DFT results

According to r2SCAN+rVV10, Ni3RuSb3 (P2_1/c, monoclinic) has a mean atomic volume of 16.2 Å3/atom. According to r2SCAN, the (311) surface of Fe2TiAl (Fm-3m) has a specific surface energy of 2.15 J/m2. According to HSE06, Cs2Fe2GaO6Rb (P2_1, monoclinic) has a calculated band gap of 4.51 eV. According to PBEsol, the (112) Co9LaSi4 surface (I4/mcm, tetragonal) has a specific surface energy of 2.52 J/m2. According to r2SCAN+DMFT at 600 K with a fixed double counting, Mn4NiIrAs (P4/mmm) (double counting: fixed, kelvin: 600) has a proportion of states on the magnetic ions at the poorer edge of the DMFT band gap, defined as 0 if the gap is absent or set by a broad band of 0.00 %. At the r2SCAN+U level, Fe3GaRh2O9 (R-3c) shows a shear elastic modulus of 83 GPa and a Young's modulus of elasticity of 220 GPa. According to r2SCAN+U, Cu8F60MnTa10 (P-1, triclinic) has a mean atomic volume of 24.1 Å3/atom. According to r2SCAN+rVV10, Tc(NH3)2O(OH)2 (C2) has a K0 of 51 GPa.